DFT results

At the r²SCAN+rVV10 level, a free-standing (001) film of 2 cation layers cut from polar orthorhombic (Pca21) Hf0.5Zr0.5O2 (polar axis c, Hf and Zr in alternate planes, with 2 × (O replaced by 2 F) on each face per 26 Å² cell, faces named by its polarization as cut) (remark: not checked against measurements; the film left that phase as it relaxed, and what it became depends on the search; rough, as the bare film leaves this phase) shows an E(products) − E(reactants) per O replaced by 2 F when the clean slab reacts with HF and liberates H2O of -2.544 eV.
According to LDA on r²SCAN+rVV10 geometries, a freestanding (001)-oriented HfO2 thin film 2 cation layers thick, cut from the ferroelectric orthorhombic Pca2_1 phase (polar axis c, with 2 H2O taken up on each face and 1 × (H⁺ taken off on the positive face and H⁺ added on the negative face) per 26 Å² cell) (remark: not checked against measurements; rough, as the bare film leaves this phase) has a reaction energy ΔE_rxn for H2O uptake (per cell, bare-film reference, negative if downhill) of -7.331 eV.
According to PBEsol on r²SCAN+rVV10 geometries, a freestanding (001)-oriented ZrO2 thin film 6 cation layers thick, cut from the ferroelectric orthorhombic Pca2_1 phase (polar axis c, with 1 HF taken up on each face per 27 Å² cell, faces named by its polarization as cut) (remark: not checked against measurements; the film left that phase as it relaxed, and what it became depends on the search; rough, as the bare film leaves this phase) has an adsorption energy per HF relative to the bare film (negative if favorable) of -2.540 eV.